{"formula": "(110) LaYAuZn surface", "sg": "P4mm", "case": "10.2 Å film", "xc": "r2SCAN meta-GGA", "surface energy [J/m2]": 0.95}
{"formula": "(100) CaAuIn surface", "sg": "Pnma", "case": "7.3 Å film", "xc": "PET-OMAD-S (machine-learned potential)", "surface energy [J/m2]": 0.79}
{"formula": "(001) BaIn4Bi2 surface", "sg": "P4_2/mnm", "case": "8.0 Å film", "xc": "PET-MAD-S 1.6 (machine-learned potential)", "surface energy [J/m2]": 0.25}
{"formula": "(100) Mg2ZnO3 surface", "sg": "P4/nmm", "case": "9.0 Å film", "xc": "DFT (PBEsol)", "surface energy [J/m2]": 2.06}
{"formula": "(110) Ta2NbRu surface", "sg": "Fm-3m", "case": "11.3 Å film", "xc": "HSE06 hybrid DFT", "remark": "doubtful: it includes the strain energy of another functional's geometry", "surface energy [J/m2]": 2.76}
{"formula": "(110) TaW2Mo8 surface", "sg": "C2/m", "case": "12.4 Å film", "xc": "r2SCAN+SOC", "remark": "doubtful: it includes the strain energy of another functional's geometry", "surface energy [J/m2]": 3.42}
{"formula": "(100) perovskite YFeO3 surface", "case": "8.3 Å film", "xc": "r2SCAN meta-GGA", "remark": "doubtful: it includes the strain energy of another functional's geometry", "surface energy [J/m2]": 1.22}
{"formula": "(100) TaNi2Al5 surface", "sg": "I4/mmm", "case": "9.8 Å film", "xc": "HSE06 hybrid DFT", "remark": "doubtful: it includes the strain energy of another functional's geometry", "surface energy [J/m2]": 1.83}
{"formula": "(001) Hf2CuSi4 surface", "sg": "Cmcm", "case": "9.1 Å film", "xc": "DFT (PBEsol)", "surface energy [J/m2]": 2.06}
{"formula": "(010) Sc2NiAs surface", "sg": "Amm2", "case": "7.3 Å film", "xc": "DFT-LDA", "remark": "doubtful: it includes the strain energy of another functional's geometry", "surface energy [J/m2]": 1.77}
{"formula": "Ta5Mo2", "sg": "R-3m", "case": "(0001) surface, 19.5 Å film", "xc": "DFT-LDA", "remark": "doubtful: it includes the strain energy of another functional's geometry", "surface energy [J/m2]": 3.57}
{"formula": "(110) Ca2Ti3O8 surface", "sg": "C2/m", "case": "15.7 Å film", "xc": "rigid-ion Morse (force field)", "surface energy [J/m2]": 1.27}
{"formula": "(110) Ag4CuZn5 surface", "sg": "P4/mmm", "case": "4.2 Å film", "xc": "HISS", "remark": "doubtful: it includes the strain energy of another functional's geometry", "surface energy [J/m2]": 0.96}
{"formula": "YRu4Sn6", "sg": "I-42m", "case": "(001) surface, 14.7 Å film", "xc": "r2SCAN meta-GGA", "surface energy [J/m2]": 1.53}
{"formula": "CaV2O6", "sg": "C2/c", "case": "(001) surface, 8.3 Å film", "xc": "r2SCAN meta-GGA", "surface energy [J/m2]": 0.63}
{"formula": "(100) Ag2In3 surface", "sg": "P4/mbm", "case": "11.2 Å film", "xc": "DFT-LDA", "remark": "doubtful: it includes the strain energy of another functional's geometry", "surface energy [J/m2]": 0.68}
{"formula": "(001) bcc Ta surface", "case": "8.2 Å film", "xc": "DFT (PBEsol)", "surface energy [J/m2]": 2.77, "measured": "Ta (Im-3m): mean surface energy = 2.5 J/m² (solid-vapor, at the melting point)"}
{"formula": "(11-20) PdAuCuSn2 surface", "sg": "P3m1", "case": "6.6 Å film", "xc": "HSE06 hybrid DFT", "remark": "doubtful: it includes the strain energy of another functional's geometry", "surface energy [J/m2]": 0.75}
{"formula": "(010) K2SrZn2S4 surface", "sg": "C2/m", "case": "8.0 Å film", "xc": "PBEsol+D3(BJ)", "remark": "doubtful: it includes the strain energy of another functional's geometry", "surface energy [J/m2]": 0.88}
{"formula": "(100) In3Ga2As2Sb3 surface", "sg": "I-4m2", "case": "4.4 Å film", "xc": "HSE06 hybrid DFT", "remark": "doubtful: it includes the strain energy of another functional's geometry", "surface energy [J/m2]": 0.38}
{"formula": "(100) Ga4NAs2Sb surface", "sg": "I-42m", "case": "13.8 Å film", "xc": "r2SCAN+D3(BJ)-ATM", "surface energy [J/m2]": 1.18}
{"formula": "(001) gamma-MoNi3 surface", "case": "8.8 Å film", "xc": "PET-OMat-S (machine-learned potential)", "surface energy [J/m2]": 2.74}
{"formula": "(11-20) CoCu surface", "sg": "R-3m", "case": "6.2 Å film", "xc": "DFT (PBEsol)", "surface energy [J/m2]": 2.42}
{"formula": "(110) MgScPtAu surface", "sg": "F-43m", "case": "6.9 Å film", "xc": "MACE-MPA-0 (machine-learned potential)", "surface energy [J/m2]": 0.97}
{"formula": "LuSn2", "sg": "Cmcm", "case": "(001) surface, 6.4 Å film", "xc": "HSE12", "remark": "doubtful: it includes the strain energy of another functional's geometry", "surface energy [J/m2]": 1.06}
{"formula": "(100) MgPtPd4 surface", "sg": "Cmmm", "case": "7.8 Å film", "xc": "EAM (force field)", "surface energy [J/m2]": 1.35}
{"formula": "(0001) Pt2AgTe3 surface", "sg": "P-3m1", "case": "5.2 Å film", "xc": "MACE-MPA-0 (machine-learned potential)", "surface energy [J/m2]": 0.17}
{"formula": "TaPd", "sg": "P4/nmm", "case": "(100) surface, 6.6 Å film", "xc": "r2SCAN meta-GGA", "surface energy [J/m2]": 2.71}
{"formula": "La6NSe3S2", "sg": "C2/m", "case": "(010) surface, 6.1 Å film", "xc": "DFT (PBEsol)", "surface energy [J/m2]": 0.97}
{"formula": "(010) K3Na2I5 surface", "sg": "Immm", "case": "13.7 Å film", "xc": "DFT (PBEsol)", "surface energy [J/m2]": 0.09}
{"formula": "(100) BaSr2O3 surface", "sg": "Immm", "case": "5.5 Å film", "xc": "DFT (PBEsol)", "surface energy [J/m2]": 1.25}
{"formula": "SrCuSb", "sg": "P63/mmc", "case": "(11-20) surface, 4.5 Å film", "xc": "DFT (PBEsol)", "surface energy [J/m2]": 0.83}